| formula | symmetry | functional | remark | excess enthalpy over a mechanical mixture of I4/m Sn4S5 and I4/m Sn4Se5 [meV/atom] |
|---|---|---|---|---|
| Sn4Se4S | Cm | revTPSS | doubtful: it includes the strain energy of another functional's geometry | 2.677 |
| Sn4SeS4 | I4/m | revTPSS | doubtful: it includes the strain energy of another functional's geometry | -1.473 |
| Sn4Se3S2 | Cm | HSE06 | doubtful: it includes the strain energy of another functional's geometry | 2.918 |